{"compound": "titanium trisulfide (TiS3)", "system": "two-dimensional structure", "method": "DFT-r2SCAN", "EA [eV]": 5.0}
{"compound": "chalcopyrite copper indium telluride", "system": "Sn substitutional on In, on 1 of 8 sublattice sites", "method": "DFT-PBE", "substitutional energy [eV]": 0.8}
{"compound": "tetragonal ordered Cd0.5Hg0.5S", "space_group": "P-4m2", "system": "Ga substitutional on Cd, on 1 of 8 sublattice sites", "method": "DFT-r2SCAN", "cell parameter a [Å]": 4.176, "cell length c [Å]": 5.894, "⟨d⟩ from the doped site to its 4 NNs [Å]": 2.322, "lattice volume change on a per-atom basis [%]": -0.423}
{"compound": "orthorhombic ZrScBC2", "space_group": "Cmcm", "method": "DFT-r2SCAN", "mean atomic volume [Å^3/atom]": 12}
{"compound": "monoclinic PbGeAs2", "space_group": "Cm", "system": "two-dimensional structure, 1 layer thick", "method": "DFT (LDA)", "remark": "doubtful", "ionisation energy [eV]": 5.1}
{"compound": "monoclinic NbW2Mo", "space_group": "P2/m", "system": "+1% biaxial strain in the (001) plane, indexed on the ordered cell", "method": "DFT-PBEsol", "cell parameter a [Å]": 2.772, "lattice parameter b [Å]": 4.544, "cell length c [Å]": 5.215}
{"compound": "CdI2-type germanium diiodide", "space_group": "P-3m1", "system": "two-dimensional structure, 3 layers thick", "method": "HSE06@PBE", "ionisation energy [eV]": 6.1}
{"compound": "monoclinic In2Sc3AlN6", "space_group": "Cm", "method": "DFT-PBEsol", "remark": "doubtful", "hole effective mass (harmonic mean over directions) [m_e]": 0.792}
{"compound": "C11b tungsten disilicide", "method": "DFT-PBE", "cell parameter a [Å]": 3.229, "cell length c [Å]": 7.869, "density ρ [g/cm3]": 9.714, "average nearest-neighbor distance ⟨d_NN⟩ [Å]": 2.613, "shortest interatomic contact [Å]": 2.606, "experimental value": "a = 3.2, c = 7.81 Å (C11b), density = 9.75 g/cm³ (MoSi2 type (C11b), X-ray density)"}
{"compound": "tetragonal CuSnO2", "space_group": "P4mm", "method": "DFT-r2SCAN", "remark": "doubtful: it includes the strain energy of another functional's geometry", "formation energy from the elements [eV per atom]": -0.9}
{"compound": "Sc3Al2N5", "space_group": "Immm", "system": "(010) surface, 4.4 Å film", "method": "DFT-PBE", "ionisation energy [eV]": 3.8}
{"compound": "trigonal PtCuAl3", "space_group": "P3m1", "method": "PET-MAD-S 1.6 (machine-learned potential)", "remark": "without LO-TO splitting", "highest-frequency Γ mode without LO–TO splitting [cm-1]": 378}